DFT results

| formula | theory | remark | result |
|---|---|---|---|
| RhCl(PF3)2 + SiH2Cl2 → RhH(PF3)2 + SiHCl3 (gas-phase ligand exchange) | ωB97M-V//ωB97X-D3(BJ) | not checked against measurements | TS enthalpy at 298 K relative to separated reactants (singlet pathway, step 1 of 2) -62.9 kJ/mol |
| the gas-phase ligand exchange ScCp3 + Al(CH3)3 → Sc(CH3)Cp2 + Al(CH3)2Cp | ωB97M-V//ωB97X-D3(BJ) | not checked against measurements | TS enthalpy at 298 K relative to separated reactants (singlet pathway, step 1 of 2) -7.6 kJ/mol |
| SiBr4 + AlH(CH3)2 → SiHBr3 + Al(CH3)2Br (gas-phase ligand exchange) | r2SCAN-D4//ωB97X-D3(BJ) | not checked against measurements | TS enthalpy at 298 K relative to separated reactants (singlet pathway, step 1 of 2) -5.3 kJ/mol |
| gas-phase oxidative addition NbCp(CO)3 + H2 → NbH2Cp(CO)3 | r2SCAN-D4//ωB97X-D3(BJ) | the same calculation in ωB97M-V missed its lab check on activation energies | TS enthalpy at 298 K relative to separated reactants (singlet pathway, step 2 of 2) -54.0 kJ/mol |